Relaxed structures from a DFT study of Cl on C's site next to Ti on Si's site in SiC (P63mc)

They can include metastable forms and reference structures, such as a clean host or a free molecule. Learned potentials proposed many of the starting structures, and made any amorphous part.

A periodic cell (C199ClSi199Ti, charge +1, net moment 2 μB), relaxed in HSE06:
400
Lattice="15.3638 0 0 -7.6819 13.3055 0 0 0 20.1123" pbc="T T T"
Si 0 0 -0.001
Si 3.071 -0.001 -0.002
Si 6.145 0.002 0.003
Si 9.219 0.001 0.004
Si 12.294 -0.001 0
Si -1.534 2.661 0.001
Si 1.535 2.661 0
Si 4.61 2.661 0.003
Si 7.681 2.662 0.005
Si 10.754 2.66 0.004
Si -3.072 5.323 0.003
Si 0 5.323 0.002
Si 3.071 5.323 0.002
Si 6.146 5.322 0.003
Si 9.217 5.322 0.003
Si -4.609 7.984 0
Si -1.536 7.983 0.001
Si 1.536 7.983 0.002
Si 4.608 7.984 0
Si 7.682 7.986 -0.002
Si -6.146 10.645 -0.001
Si -3.073 10.644 0
Si 0 10.643 0.003
Si 3.074 10.643 0.001
Si 6.146 10.645 -0.001
C 0 0 1.882
C 3.071 -0.001 1.88
C 6.145 0.003 1.889
C 9.218 0.003 1.89
C 12.293 -0.001 1.881
C -1.536 2.662 1.883
C 1.535 2.662 1.883
C 4.611 2.66 1.889
C 7.681 2.662 1.889
C 10.752 2.661 1.89
C -3.073 5.323 1.886
C -0.001 5.323 1.886
C 3.071 5.323 1.885
C 6.147 5.321 1.889
C 9.216 5.321 1.889
C -4.609 7.984 1.883
C -1.537 7.984 1.885
C 1.535 7.984 1.886
C 4.608 7.984 1.883
C 7.682 7.985 1.88
C -6.146 10.645 1.882
C -3.073 10.644 1.883
C -0.001 10.644 1.886
C 3.073 10.644 1.883
C 6.146 10.645 1.882
Si 0 1.773 2.511
Si 3.069 1.772 2.508
Si 6.149 1.777 2.522
Si 9.214 1.777 2.523
Si 12.294 1.772 2.508
Si -1.536 4.436 2.513
Si 1.535 4.436 2.513
Si 4.606 4.437 2.511
Si 7.681 4.431 2.522
Si 10.756 4.437 2.513
Si -3.073 7.097 2.514
Si -0.001 7.097 2.515
Si 3.072 7.097 2.513
Si 6.145 7.1 2.508
Si 9.218 7.1 2.509
Si -4.61 9.758 2.511
Si -1.537 9.757 2.514
Si 1.536 9.757 2.513
Si 4.61 9.758 2.511
Si 7.682 9.759 2.511
Si -6.147 12.418 2.511
Si -3.076 12.417 2.509
Si 0 12.417 2.513
Si 3.076 12.417 2.508
Si 6.146 12.418 2.511
C 0 1.773 4.4
C 3.066 1.771 4.395
C 6.149 1.778 4.424
C 9.212 1.778 4.425
C 12.296 1.77 4.394
C -1.537 4.435 4.404
C 1.535 4.435 4.404
C 4.606 4.437 4.401
C 7.68 4.43 4.424
C 10.756 4.437 4.402
C -3.074 7.097 4.405
C -0.001 7.097 4.405
C 3.072 7.098 4.404
C 6.145 7.104 4.395
C 9.217 7.103 4.396
C -4.611 9.759 4.401
C -1.538 9.758 4.405
C 1.536 9.758 4.404
C 4.61 9.759 4.4
C 7.682 9.76 4.401
C -6.147 12.418 4.401
C -3.079 12.416 4.396
C -0.001 12.417 4.402
C 3.079 12.416 4.394
C 6.147 12.418 4.401
Si -0.001 -0.001 5.022
Si -1.535 2.66 5.02
Si 1.532 2.66 5.02
Si 4.595 2.66 5.009
Si 10.767 2.659 5.013
Si -3.072 5.324 5.025
Si -0.002 5.323 5.025
Si 3.069 5.324 5.024
Si 6.14 5.335 5.009
Si 9.222 5.333 5.013
Si -4.61 7.987 5.021
Si -1.537 7.984 5.026
Si 1.535 7.985 5.025
Si 4.608 7.988 5.02
Si 7.682 7.988 5.02
Si -6.147 10.645 5.023
Si -3.076 10.643 5.021
Si -0.001 10.643 5.025
Si 3.075 10.644 5.02
Si 6.146 10.645 5.022
Si -4.613 13.304 5.02
Si -1.544 13.297 5.013
Si 1.544 13.296 5.013
Si 4.612 13.304 5.021
Si 7.681 2.662 5.071
C 3.068 -0.001 6.908
C -1.53 2.659 6.904
C 1.528 2.659 6.906
C 4.578 2.655 6.887
C 10.783 2.653 6.886
C -3.072 5.324 6.913
C -0.002 5.323 6.912
C 3.068 5.325 6.913
C 9.223 5.35 6.889
C 6.135 5.353 6.887
C -4.609 7.99 6.907
C -1.537 7.984 6.912
C 1.535 7.985 6.912
C 4.607 7.992 6.906
C 7.681 7.988 6.908
C -6.147 10.646 6.91
C -3.079 10.641 6.907
C -0.001 10.643 6.913
C 3.078 10.641 6.904
C 6.147 10.645 6.909
C -7.682 13.304 6.909
C -1.557 13.288 6.889
C 1.557 13.285 6.886
C 4.613 13.303 6.908
C 7.685 2.66 7.03
Si 7.683 0.781 7.52
Si 1.532 0.886 7.537
Si 4.603 0.884 7.529
Si 10.76 0.884 7.532
Si 13.83 0.887 7.537
Si -0.003 3.548 7.537
Si 3.049 3.55 7.537
Si 12.309 3.548 7.538
Si 6.048 3.604 7.5
Si 9.311 3.601 7.52
Si -1.536 6.211 7.541
Si 1.531 6.212 7.54
Si 4.596 6.229 7.537
Si 7.682 6.216 7.529
Si 10.763 6.224 7.539
Si -3.074 8.871 7.537
Si -0.001 8.869 7.541
Si 3.071 8.873 7.537
Si 6.144 8.875 7.537
Si 9.218 8.874 7.537
Si -4.612 11.53 7.537
Si -1.545 11.517 7.539
Si 1.546 11.517 7.538
Si 4.61 11.529 7.537
Si 7.681 11.532 7.538
C 7.687 0.666 9.36
C 1.533 0.886 9.432
C 4.607 0.886 9.426
C 10.758 0.885 9.43
C 13.833 0.887 9.429
Ti 7.624 2.695 9.395
C 3.023 3.549 9.432
C 12.335 3.548 9.429
C -0.003 3.551 9.429
C 5.924 3.676 9.367
C 9.413 3.654 9.36
C -1.535 6.212 9.433
C 1.53 6.213 9.433
C 7.682 6.211 9.426
C 10.773 6.245 9.433
C 4.584 6.252 9.432
C -3.072 8.87 9.43
C -0.002 8.867 9.433
C 3.069 8.872 9.429
C 6.145 8.874 9.432
C 9.218 8.874 9.432
C -4.612 11.53 9.432
C -1.558 11.497 9.433
C 1.558 11.494 9.429
C 4.612 11.527 9.429
C 7.682 11.532 9.432
Si 4.549 2.665 10.032
Si 10.798 2.674 10.034
Si -3.067 5.323 10.05
Si 3.062 5.329 10.047
Si 9.248 5.347 10.028
Si 6.113 5.373 10.032
Si -4.602 7.999 10.05
Si 7.682 7.991 10.047
Si -3.083 10.63 10.05
Si 0.002 10.639 10.05
Si -4.616 13.302 10.047
Si -1.543 13.268 10.028
Si 1.547 13.262 10.034
Si 4.619 13.3 10.046
Si -1.521 2.658 10.056
Si 1.511 2.66 10.05
Si -0.003 5.323 10.052
Si -1.536 7.983 10.052
Si 1.534 7.985 10.052
Si 4.598 8.006 10.05
Si 3.083 10.632 10.056
Si 6.147 10.647 10.053
Si 9.215 10.647 10.052
Si 7.68 13.303 10.053
Cl 7.656 2.676 11.801
C 0.006 -0.001 11.941
C -1.519 2.659 11.944
C 1.521 2.664 11.94
C 4.568 2.668 11.935
C 10.808 2.694 11.916
C -3.07 5.327 11.942
C -0.002 5.324 11.94
C 3.069 5.324 11.939
C 9.234 5.348 11.935
C 6.119 5.355 11.935
C -4.6 7.993 11.94
C -1.536 7.983 11.94
C 1.534 7.984 11.94
C 4.599 7.995 11.94
C 7.682 7.988 11.941
C -6.144 10.644 11.941
C -3.077 10.632 11.94
C -0.003 10.64 11.942
C 3.083 10.631 11.944
C 6.149 10.64 11.941
C 1.535 13.243 11.917
C -4.613 13.303 11.941
C -1.551 13.279 11.934
C 4.631 13.293 11.928
Si -0.002 1.771 12.575
Si 3.023 1.768 12.574
Si 12.317 1.757 12.578
Si -1.533 4.432 12.57
Si 1.528 4.438 12.57
Si 4.59 4.447 12.583
Si 10.77 4.44 12.577
Si -3.066 7.098 12.571
Si -0.001 7.097 12.569
Si 3.066 7.102 12.57
Si 6.126 7.143 12.574
Si 9.235 7.136 12.573
Si -4.611 9.759 12.574
Si -1.534 9.751 12.571
Si 1.541 9.756 12.57
Si 4.61 9.761 12.575
Si 7.682 9.765 12.571
Si -6.152 12.415 12.571
Si -3.099 12.385 12.573
Si 0.004 12.403 12.577
Si 3.1 12.405 12.578
Si 6.156 12.413 12.565
Si 9.719 1.485 12.747
Si 5.877 1.624 12.654
Si 7.678 4.743 12.654
C 0.003 1.772 14.466
C 3.067 1.773 14.464
C 6.13 1.767 14.465
C 9.236 1.764 14.494
C 12.303 1.776 14.471
C -1.535 4.435 14.464
C 1.535 4.435 14.463
C 4.607 4.437 14.469
C 10.756 4.434 14.468
C 7.68 4.453 14.465
C -3.072 7.097 14.463
C 0 7.096 14.461
C 3.072 7.097 14.463
C 6.143 7.102 14.464
C 9.22 7.101 14.463
C -4.61 9.758 14.465
C -1.536 9.757 14.463
C 1.537 9.756 14.464
C 4.612 9.756 14.466
C 7.683 9.758 14.462
C -6.146 12.417 14.462
C -3.075 12.415 14.463
C 0.002 12.418 14.468
C 3.077 12.407 14.471
C 6.148 12.417 14.459
Si 15.363 -0.001 15.086
Si -1.528 2.664 15.093
Si 1.529 2.663 15.09
Si 4.586 2.671 15.105
Si 7.686 2.659 15.069
Si 10.782 2.667 15.117
Si -3.065 5.325 15.088
Si -0.001 5.324 15.085
Si 3.063 5.328 15.089
Si 6.126 5.338 15.105
Si 9.24 5.335 15.102
Si -4.603 7.987 15.089
Si -1.535 7.982 15.086
Si 1.534 7.984 15.085
Si 4.604 7.989 15.09
Si 7.683 7.99 15.09
Si -6.146 10.645 15.087
Si -3.073 10.638 15.089
Si 0.002 10.637 15.088
Si 3.075 10.636 15.093
Si 6.146 10.646 15.086
Si -4.615 13.302 15.09
Si -1.537 13.28 15.102
Si 1.545 13.28 15.117
Si 4.614 13.303 15.087
C 0 0 16.97
C 3.073 0 16.971
C 6.145 0 16.975
C 12.293 -0.001 16.972
C -1.533 2.663 16.977
C 1.537 2.662 16.973
C 4.608 2.661 16.976
C 7.68 2.662 16.952
C 10.76 2.663 16.987
C -3.072 5.323 16.973
C 0 5.323 16.97
C 3.072 5.323 16.972
C 6.145 5.324 16.976
C 9.218 5.323 16.975
C -4.609 7.983 16.972
C -1.536 7.983 16.97
C 1.536 7.983 16.971
C 4.609 7.983 16.973
C 7.682 7.984 16.971
C -6.146 10.645 16.97
C -3.072 10.644 16.972
C 0 10.644 16.973
C 3.073 10.641 16.977
C 6.146 10.645 16.97
C 1.537 13.3 16.987
Si 1.534 0.887 17.601
Si 4.606 0.885 17.605
Si 7.682 0.886 17.603
Si 10.76 0.884 17.609
Si 13.829 0.887 17.602
Si 6.145 3.549 17.602
Si 9.22 3.548 17.603
Si 0.001 3.55 17.604
Si 3.068 3.551 17.606
Si 12.298 3.551 17.611
Si -1.535 6.21 17.602
Si 1.534 6.211 17.602
Si 4.605 6.212 17.606
Si 7.682 6.214 17.605
Si 10.759 6.211 17.605
Si -3.071 8.87 17.602
Si 0 8.869 17.602
Si 3.071 8.869 17.604
Si 6.145 8.872 17.601
Si 9.219 8.872 17.601
Si -4.61 11.53 17.601
Si -1.536 11.527 17.605
Si 1.537 11.524 17.611
Si 4.61 11.53 17.602
Si 7.682 11.532 17.6
C 1.536 0.888 19.489
C 4.609 0.887 19.492
C 7.681 0.89 19.491
C 10.755 0.887 19.495
C 13.828 0.888 19.49
C 0.001 3.55 19.492
C 3.074 3.548 19.493
C 6.147 3.548 19.49
C 9.215 3.547 19.491
C 12.292 3.549 19.497
C -1.536 6.21 19.491
C 1.536 6.21 19.491
C 4.609 6.209 19.493
C 7.682 6.21 19.492
C 10.754 6.208 19.493
C -3.072 8.87 19.49
C 0 8.87 19.491
C 3.072 8.869 19.492
C 6.145 8.87 19.489
C 9.219 8.871 19.489
C -4.609 11.531 19.489
C -1.536 11.533 19.493
C 1.536 11.531 19.497
C 4.609 11.531 19.49
C 7.682 11.532 19.489

A periodic cell (C199ClSi199Ti, charge +3), relaxed in DD-r2SCAN (15.1% exact exchange):
400
Lattice="15.3472 0 0 -7.6736 13.291 0 0 0 20.0951" pbc="T T T"
Si -0.001 0 -0.001
Si 3.066 -0.001 -0.001
Si 6.137 0.001 0.003
Si 9.209 0.001 0.003
Si 12.28 -0.001 -0.001
Si -1.534 2.658 0
Si 1.533 2.658 0
Si 4.604 2.657 0.003
Si 7.673 2.659 0.003
Si 10.742 2.657 0.003
Si -3.069 5.318 0.002
Si -0.001 5.317 0.002
Si 3.067 5.318 0.002
Si 6.139 5.317 0.003
Si 9.207 5.317 0.003
Si -4.604 7.977 0
Si -1.535 7.975 0.002
Si 1.534 7.975 0.002
Si 4.603 7.977 0
Si 7.673 7.978 -0.001
Si -6.14 10.634 -0.001
Si -3.071 10.632 0
Si -0.001 10.632 0.002
Si 3.07 10.632 0
Si 6.139 10.634 -0.001
C -0.001 0 1.881
C 3.068 0 1.88
C 6.139 0.003 1.888
C 9.207 0.003 1.888
C 12.278 0 1.88
C -1.535 2.659 1.882
C 1.534 2.659 1.882
C 4.606 2.658 1.888
C 7.673 2.659 1.889
C 10.74 2.658 1.888
C -3.069 5.317 1.884
C -0.001 5.317 1.884
C 3.068 5.317 1.884
C 6.14 5.315 1.888
C 9.206 5.315 1.888
C -4.604 7.975 1.882
C -1.535 7.975 1.884
C 1.534 7.975 1.884
C 4.603 7.975 1.882
C 7.673 7.977 1.88
C -6.14 10.633 1.881
C -3.07 10.632 1.882
C -0.001 10.632 1.884
C 3.069 10.633 1.882
C 6.138 10.633 1.881
Si -0.001 1.771 2.507
Si 3.065 1.77 2.504
Si 6.141 1.774 2.515
Si 9.205 1.774 2.515
Si 12.281 1.77 2.504
Si -1.534 4.431 2.509
Si 1.533 4.431 2.509
Si 4.6 4.433 2.507
Si 7.673 4.428 2.515
Si 10.746 4.433 2.507
Si -3.069 7.09 2.509
Si -0.001 7.089 2.51
Si 3.068 7.09 2.509
Si 6.138 7.094 2.504
Si 9.208 7.094 2.504
Si -4.606 9.748 2.507
Si -1.536 9.746 2.509
Si 1.535 9.746 2.509
Si 4.605 9.748 2.507
Si 7.673 9.749 2.507
Si -6.141 12.404 2.507
Si -3.074 12.403 2.504
Si -0.001 12.402 2.507
Si 3.073 12.403 2.504
Si 6.14 12.404 2.507
C -0.001 1.771 4.397
C 3.064 1.769 4.393
C 6.142 1.775 4.426
C 9.204 1.775 4.426
C 12.282 1.769 4.393
C -1.535 4.43 4.401
C 1.534 4.43 4.401
C 4.601 4.432 4.399
C 7.673 4.426 4.426
C 10.745 4.432 4.399
C -3.07 7.09 4.401
C -0.001 7.089 4.401
C 3.069 7.09 4.401
C 6.139 7.095 4.393
C 9.207 7.095 4.393
C -4.606 9.748 4.397
C -1.536 9.747 4.401
C 1.535 9.747 4.401
C 4.605 9.748 4.397
C 7.673 9.749 4.398
C -6.141 12.404 4.398
C -3.076 12.403 4.393
C -0.001 12.403 4.399
C 3.075 12.403 4.393
C 6.14 12.404 4.398
Si -0.001 -0.001 5.016
Si -1.531 2.658 5.013
Si 1.53 2.658 5.013
Si 4.587 2.658 5.001
Si 7.673 2.659 5.036
Si 10.759 2.658 5.001
Si -3.065 5.32 5.017
Si -0.001 5.318 5.018
Si 3.064 5.32 5.016
Si 6.13 5.331 5.001
Si 9.216 5.331 5.001
Si -4.603 7.979 5.013
Si -1.534 7.975 5.018
Si 1.533 7.975 5.018
Si 4.602 7.979 5.013
Si 7.673 7.981 5.012
Si -6.14 10.634 5.016
Si -3.073 10.63 5.013
Si -0.001 10.628 5.016
Si 3.072 10.63 5.013
Si 6.139 10.634 5.016
Si -4.61 13.288 5.012
Si -1.544 13.277 5.001
Si 1.543 13.277 5.001
Si 4.609 13.288 5.012
C -1.527 2.655 6.901
C 1.526 2.655 6.901
C 4.571 2.651 6.886
C 10.775 2.651 6.886
C -3.067 5.319 6.907
C -0.001 5.317 6.906
C 3.066 5.319 6.907
C 6.129 5.349 6.886
C 9.217 5.349 6.886
C -4.604 7.984 6.901
C -1.535 7.975 6.906
C 1.534 7.975 6.906
C 4.603 7.984 6.901
C 7.673 7.981 6.902
C -6.141 10.634 6.903
C -3.077 10.628 6.9
C -0.001 10.63 6.907
C 3.076 10.628 6.901
C 6.14 10.634 6.903
C -7.674 13.289 6.903
C -4.609 13.289 6.902
C -1.558 13.267 6.886
C 1.557 13.267 6.886
C 4.608 13.289 6.902
C 7.673 2.659 7.057
Si 7.673 0.744 7.488
Si 1.529 0.885 7.528
Si 4.589 0.878 7.521
Si 10.757 0.878 7.521
Si 13.817 0.885 7.528
Si -0.001 3.546 7.528
Si 3.04 3.548 7.529
Si 12.306 3.548 7.529
Si 6.015 3.616 7.488
Si 9.331 3.616 7.488
Si -1.53 6.206 7.532
Si 1.529 6.206 7.532
Si 4.586 6.226 7.529
Si 7.673 6.219 7.521
Si 10.76 6.226 7.529
Si -3.069 8.86 7.528
Si -0.001 8.856 7.532
Si 3.068 8.86 7.528
Si 6.137 8.867 7.528
Si 9.209 8.867 7.528
Si -4.609 11.515 7.528
Si -1.547 11.492 7.529
Si 1.546 11.492 7.529
Si 4.608 11.515 7.528
Si 7.673 11.519 7.53
Ti 7.673 2.659 9.218
C 7.673 0.708 9.382
C 1.53 0.886 9.423
C 4.598 0.883 9.418
C 10.748 0.883 9.418
C 13.816 0.886 9.423
C -0.001 3.548 9.421
C 3.036 3.545 9.423
C 12.31 3.545 9.423
C 5.984 3.634 9.382
C 9.362 3.634 9.382
C -1.532 6.205 9.425
C 1.531 6.205 9.425
C 4.587 6.231 9.423
C 7.673 6.209 9.418
C 10.759 6.231 9.423
C -3.067 8.86 9.421
C -0.001 8.858 9.425
C 3.066 8.86 9.421
C 6.137 8.865 9.423
C 9.209 8.865 9.423
C -4.607 11.516 9.423
C -1.551 11.491 9.423
C 1.55 11.491 9.423
C 4.606 11.516 9.423
C 7.673 11.519 9.424
Si -1.516 2.656 10.041
Si 1.515 2.656 10.041
Si 4.551 2.652 10.027
Si 10.795 2.652 10.027
Si -3.061 5.322 10.042
Si -0.001 5.318 10.044
Si 3.06 5.322 10.042
Si 6.118 5.366 10.027
Si 9.228 5.366 10.027
Si -4.597 7.993 10.041
Si -1.534 7.974 10.044
Si 1.533 7.974 10.044
Si 4.596 7.993 10.041
Si 7.673 7.992 10.039
Si -3.082 10.618 10.041
Si -0.001 10.622 10.042
Si 3.081 10.618 10.041
Si 6.142 10.635 10.044
Si 9.204 10.635 10.044
Si -1.567 13.249 10.027
Si 1.566 13.249 10.027
Si -4.619 13.283 10.039
Si 4.618 13.283 10.039
Si 7.673 13.287 10.044
Cl 7.673 2.659 11.751
C -0.001 0.001 11.93
C -1.521 2.663 11.928
C 1.52 2.663 11.928
C 4.573 2.663 11.925
C 10.773 2.663 11.925
C -3.07 5.317 11.93
C -0.001 5.319 11.929
C 3.069 5.317 11.93
C 6.119 5.341 11.925
C 9.227 5.341 11.925
C -4.594 7.985 11.928
C -1.534 7.974 11.929
C 1.533 7.974 11.929
C 4.593 7.985 11.928
C 7.673 7.981 11.93
C -6.139 10.633 11.93
C -3.073 10.619 11.928
C -0.001 10.634 11.93
C 3.072 10.619 11.928
C 6.138 10.633 11.93
C -4.61 13.288 11.93
C -1.547 13.263 11.925
C 1.546 13.263 11.925
C 4.609 13.288 11.93
Si -0.001 1.769 12.566
Si 3.014 1.764 12.567
Si 12.332 1.764 12.567
Si -1.529 4.435 12.564
Si 1.527 4.435 12.564
Si 4.584 4.442 12.58
Si 10.762 4.442 12.58
Si -3.063 7.093 12.564
Si -0.001 7.089 12.562
Si 3.062 7.093 12.564
Si 6.118 7.141 12.567
Si 9.228 7.141 12.567
Si -4.608 9.749 12.566
Si -1.535 9.739 12.564
Si 1.534 9.739 12.564
Si 4.607 9.749 12.566
Si 7.673 9.758 12.564
Si -6.149 12.4 12.564
Si -3.105 12.362 12.567
Si -0.001 12.383 12.581
Si 3.104 12.362 12.567
Si 6.147 12.4 12.564
Si 5.848 1.605 12.66
Si 9.498 1.605 12.66
Si 7.673 4.766 12.66
C -0.001 7.089 14.45
C -0.001 1.771 14.452
C 3.064 1.772 14.452
C 6.125 1.765 14.452
C 9.221 1.765 14.452
C 12.282 1.772 14.452
C -1.534 4.431 14.451
C 1.533 4.431 14.451
C 4.602 4.432 14.458
C 7.673 4.446 14.452
C 10.744 4.432 14.458
C -3.07 7.09 14.451
C 3.069 7.09 14.451
C 6.136 7.094 14.452
C 9.21 7.094 14.452
C -4.606 9.748 14.452
C -1.536 9.746 14.451
C 1.535 9.746 14.451
C 4.604 9.748 14.452
C 7.673 9.748 14.45
C -6.141 12.405 14.45
C -3.073 12.401 14.452
C -0.001 12.403 14.458
C 3.072 12.401 14.452
C 6.139 12.405 14.45
Si -0.001 0 15.078
Si -1.527 2.662 15.081
Si 1.526 2.662 15.081
Si 4.575 2.671 15.098
Si 7.673 2.659 15.062
Si 10.771 2.671 15.098
Si -3.058 5.324 15.082
Si -0.001 5.32 15.077
Si 3.057 5.324 15.082
Si 6.114 5.335 15.098
Si 9.232 5.335 15.098
Si -4.597 7.98 15.081
Si -1.533 7.974 15.077
Si 1.532 7.974 15.077
Si 4.596 7.98 15.081
Si 7.673 7.984 15.082
Si -6.14 10.634 15.078
Si -3.071 10.624 15.081
Si -0.001 10.619 15.082
Si 3.07 10.624 15.081
Si 6.139 10.634 15.078
Si -4.613 13.287 15.082
Si -1.539 13.261 15.098
Si 1.538 13.261 15.098
Si 4.612 13.287 15.082
C 7.673 2.659 16.933
C -0.001 0 16.956
C 3.068 0 16.957
C 6.137 0 16.962
C 9.209 0 16.962
C 12.278 0 16.957
C -1.535 2.659 16.958
C 1.534 2.659 16.958
C 4.602 2.658 16.962
C 10.744 2.658 16.962
C -3.07 5.317 16.958
C -0.001 5.317 16.956
C 3.068 5.317 16.958
C 6.138 5.318 16.962
C 9.208 5.318 16.962
C -4.604 7.975 16.958
C -1.535 7.975 16.956
C 1.534 7.975 16.956
C 4.603 7.975 16.958
C 7.673 7.976 16.957
C -6.14 10.633 16.956
C -3.07 10.633 16.958
C -0.001 10.633 16.958
C 3.069 10.633 16.958
C 6.139 10.633 16.956
Si 1.532 0.886 17.589
Si 4.598 0.883 17.593
Si 7.673 0.884 17.589
Si 10.748 0.883 17.593
Si 13.814 0.886 17.589
Si -0.001 3.547 17.59
Si 3.063 3.547 17.594
Si 6.136 3.546 17.589
Si 9.21 3.546 17.589
Si 12.283 3.547 17.594
Si -1.533 6.204 17.59
Si 1.532 6.204 17.59
Si 4.598 6.207 17.594
Si 7.673 6.209 17.593
Si 10.748 6.207 17.594
Si -3.068 8.86 17.59
Si -0.001 8.858 17.59
Si 3.067 8.86 17.59
Si 6.137 8.863 17.589
Si 9.209 8.863 17.589
Si -4.606 11.517 17.589
Si -1.536 11.513 17.594
Si 1.535 11.513 17.594
Si 4.605 11.517 17.589
Si 7.673 11.519 17.588
C 1.534 0.887 19.473
C 4.603 0.886 19.476
C 7.673 0.889 19.473
C 10.743 0.886 19.476
C 13.812 0.887 19.473
C -0.001 3.545 19.474
C 3.07 3.544 19.477
C 6.141 3.543 19.473
C 9.205 3.543 19.473
C 12.276 3.544 19.477
C -1.535 6.203 19.475
C 1.534 6.203 19.475
C 4.604 6.202 19.477
C 7.673 6.203 19.476
C 10.742 6.202 19.477
C -3.069 8.861 19.474
C -0.001 8.861 19.475
C 3.068 8.861 19.474
C 6.138 8.861 19.473
C 9.208 8.861 19.473
C -4.605 11.519 19.473
C -1.535 11.52 19.477
C 1.534 11.52 19.477
C 4.604 11.519 19.473
C 7.673 11.519 19.473
